DFT results

| formula | symmetry | case | functional | result |
|---|---|---|---|---|
| wurtzite ZnO | P63mc | vanadium (V, which isn't a vacancy) on Zn's site, charge +2, spin 1/2, about Cs symmetry, nucleus: Zn with 4 O at 1.93 to 2.09 Å, 3.31 Å from the atom with the most spin, mean of 2 alike | DD-PBE0 on HSE06 geometries | eQV_zz/h (⁶⁷Zn) 22.4 MHz; N↑ − N↓ in the atom's Voronoi cell 0.003 electrons |
| monoclinic InGaZnO4 | P2/m | indium vacancy paired with a tungsten dopant on an indium site, Ga and Zn ordered in rows, charge +1, spin 1/2, on the In site with 6 O at a mean 2.19 Å and the In site with 6 O at a mean 2.19 Å, about C1 symmetry, nucleus: Zn with 5 O at 1.97 to 2.20 Å, 2.02 Å from the atom with the most spin | HSE | eQV_zz/h (⁶⁷Zn) -6.49 MHz; ηQ 0.80; N↑ − N↓ in the atom's Voronoi cell 0.006 electrons; PAW-sphere s spin population of the atom -0.004 electrons; local p-channel spin population (PAW-sphere projection) -0.004 electrons; d-projected spin magnetization within the atom's PAW sphere 0.014 electrons |